Calculated properties

When the reaction SiHCl3* → SiCl3* + H* on Ni/Si-terminated NiSi(010) (axes b < a < c) is calculated with r2SCAN+rVV10//rev-vdW-DF2 (remark: not checked against measurements), the reaction energy E<sub>rxn</sub>, non-interacting separate adsorbates is -0.56 eV.
We ran r2SCAN ΔSCF on r2SCAN+rVV10 geometries on a Cl atom (bonded to Hf of the surface) of reacted SiMe2Cl2 (split into C2H6ClSi (on O) and Cl (on Hf)) on a-HfO<sub>2</sub> functionalized with OH at 6.7 groups/nm² (coverage = 0.84/nm2) (remark: not checked against measurements; one small patch, and a learned potential made the glass; other products may be lower) and found that its core-level Cl 2p3/2 binding-energy shift (relative to Cl bonded to Si in gaseous SiMe2Cl2) is -3.01 eV, its initial-state part of the Cl 2p3/2 shift (relative to Cl bonded to Si in gaseous SiMe2Cl2) is -1.66 eV and its final-state (screening) part of the Cl 2p3/2 shift (relative to Cl bonded to Si in gaseous SiMe2Cl2) is -1.35 eV.
When a free-standing 1.2 nm thick (10-10) film of TaSi2 (P6222) (17 atomic layers, both faces Si-terminated and cut 0.66 Å above the next Si layer) is calculated with PBEsol on rescaled r2SCAN geometries (remark: this method missed its lab check on elements' work functions), the workfunction ϕ is 4.49 eV.
We ran harmonic transition-state theory on RPBE//rev-vdW-DF2 on the H*-assisted removal of one ligand from Mo(acac)2* as Hacac* to leave Mo(acac)* on Mo(111) (Hacac: acetylacetone (enol), acac: acetylacetonate) (remark: a much lower path may exist; only an estimate, as no saddle converged) and found that its log₁₀(k<sub>1</sub>/s⁻¹), forward step, per site with θ = 1 for each adsorbed reactant, T = 200 °C is -35.3, its log₁₀(k<sub>1</sub>/s⁻¹), forward step, per site with θ = 1 for each adsorbed reactant, T = 300 °C is -26.9, its log₁₀(k<sub>1</sub>/s⁻¹), forward step, per site with θ = 1 for each adsorbed reactant, T = 400 °C is -21.0 and its common logarithm of the rate constant of the back reaction in s⁻¹ per site, at 300 °C and unit coverages is -18.0.
We ran harmonic transition-state theory on rev-vdW-DF2 on the reaction Ru(C2H5)Cp(CO)2* → Ru(C2H5)Cp(CO)* + CO* on Ru(10-11) (remark: this method missed its lab check on barriers; the saddle is mainly another motion than the bond's breaking) and found that its lg(k<sub>fwd</sub>/s⁻¹) at 200 °C is 8.3, its lg(k<sub>fwd</sub>/s⁻¹) at 300 °C is 9.1 and its lg(k<sub>fwd</sub>/s⁻¹) at 400 °C is 9.7.
We ran DFT (r2SCAN) on O trapped at a vacancy of Si in zirconium disilicide (ZrSi<sub>2</sub>) (Cmcm, orthorhombic) (lowest-energy Si site) (remark: not checked against measurements) and found that its log₁₀ c<sub>v</sub> for 50% O trapping at 100 °C (c<sub>v</sub> in vacancies per host atom) is -15.5, its log₁₀ c<sub>v</sub> for 50% O trapping at 400 °C (c<sub>v</sub> in vacancies per host atom) is -8.8 and its log₁₀ c<sub>v</sub> for 50% O trapping at 800 °C (c<sub>v</sub> in vacancies per host atom) is -5.7.
When LaLuO<sub>3</sub> perovskite (epitaxial (110) film, in-plane biaxial strain of -2%, orthorhombic Pnma, pseudocubic a ≤ b, monodomain, 0 K, strain held fixed) is calculated with DFT (PBEsol) (remark: not checked against measurements), the average static permittivity ⟨ε<sub>s</sub>⟩ is 29.2, the static dielectric constant perpendicular to the film is 26.1, the static dielectric constant along a is 27.7, the static dielectric tensor component ε<sub>bb</sub> is 27.7 and the c-axis static dielectric constant is 32.2.
We ran DD-PBE0 on HSE06 geometries on an Al–Ti defect pair (Al<sub>Mg</sub>–Ti<sub>Mg</sub>) in periclase (magnesium oxide) (charge 0, spin 3/2, about C2v symmetry, nucleus: Ti with 6 O at 2.23 to 2.24 Å, part of the defect and with the most spin) (remark: transition-metal guests' couplings missed their lab check; the orbital term is left out, and may be large) and found that its dipolar hyperfine constant T for ⁴⁷Ti (A∥ = a<sub>iso</sub> + 2T) is -0.65 MHz.
We ran RPBE//r2SCAN+rVV10 on the ligand transfer F* + TaCl5 → Cl* + TaFCl4, which hands Cl to a top Zn atom (originally bonded to 4 F and 1 O) on F-terminated wurtzite ZnO(10-10) with 11.9 F/nm² (cell area 1.34 nm²) (remark: r2SCAN+rVV10 missed its lab check on barriers; a higher saddle may lie on the way; a lower path may exist; the surface is metastable, as it has a lower form) and found that its activation energy from the adsorbed state is -0.04 eV, its transition-state energy relative to the separated reactants is 0.00 eV and its reverse barrier height referenced to the adsorbed products is 0.16 eV.
We ran r2SCAN+rVV10 on the etch step (*N)(*O)2SiF + H2O(g) → (*O)2SiF(OH) + *NH (H2O breaking the Si-N back bond) on amorphous Si2N2O with 1.7 NH2, 3.4 OH and 3.4 NH per nm² (at the Si that starts bonded to F at 1.59, O at 1.62, O at 1.62 and N at 1.70 Å, whose 1.70 Å bond breaks, 1.18 nm² cell) (remark: not checked against measurements; its edge-sharing tetrahedra may be unusually reactive; one patch of a glass that a learned potential made; one site of one small amorphous model; the path runs on past a lower adduct; the surface is metastable, as it has a lower form) and found that its energy of the product state with respect to the non-interacting reactants is -0.33 eV.
We ran hybrid DFT (HSE06) on As on Si's site next to interstitial Ni in diamond cubic Si (Fd-3m) (net spin 0 μB at charge +1 and 1 μB at charge 0) (remark: the pair isn't bound at some charges; depends on the cell's size; from an extrapolated curve; such barriers missed their lab check, and real ones can be far lower) and found that its classical electron capture barrier at charge +1 from the configuration coordinate diagram is 0.01 eV.
We ran rev-vdW-DF2//r2SCAN+rVV10 on the reaction SiH3(g) + H* → SiH4(g) (abstraction by a radical) at a surface Ge atom on H-covered Ge(001)-2×1 (surface supercell of 2.56 nm²) (remark: not checked against measurements) and found that its reaction energy from separated reactants to separated products is -0.94 eV, its energy change from separated reactants to products still adsorbed on the surface is -1.16 eV and its ΔE<sub>des</sub> of the gaseous product is 0.22 eV.
We ran rev-vdW-DF2 on the band of the symmetric Mo-O stretch of O bonded to Mo (one mode per cell) at the reacting site after the step O-H* + MoO2Cl2 → O-MoO2Cl* + HCl on Si<sub>0.5</sub>Ge<sub>0.5</sub>(100) with each dimer bearing OH at its Si end and H at its Ge end, on alternating sides from dimer to dimer along the row (simulation cell of 1.2 nm²) (remark: not checked against measurements; one random arrangement of the alloy; the product may have lower forms) and found that its infrared band strength per cell for out-of-plane polarisation is 8.7 km/mol.
When Bi on W's site in amorphous W2C (mean over sites) is calculated with DFT (r2SCAN) (remark: not checked against measurements; a learned potential made the glass), the site-substitution energy against elemental bulk Bi and W is 3.47 eV.
We ran PBEsol on r2SCAN+rVV10 geometries on a substrate-free Hf<sub>0.5</sub>Zr<sub>0.5</sub>O<sub>2</sub> film 6 cation layers thick, cut parallel to the (101) plane of the tetragonal P42/nmc crystal (indices based on a 3.6 × 3.6 × 5.2 Å cell, Hf/Zr alternating planes, bare surfaces, 1 Zn at Hf sites with 1 V_O per 45 Å² cell, dopants in the central layers) (remark: not checked against measurements; the doped film is only metastable; includes a rearrangement of a face) and found that its ΔE<sub>sol</sub> for host + wurtzite ZnO → doped host + monoclinic HfO<sub>2</sub> is 1.414 eV per Zn and its magnitude of the doping-induced change in the vacuum-level step is 0.20 eV.
We ran CCSD(T) with measured sublimation enthalpies on the reaction NiCp2(g) + 10 HCOOH(g) → Ni(s) + 20 CO(g) + 15 H2(g) and found that its 298 K reaction enthalpy is 12.89 eV.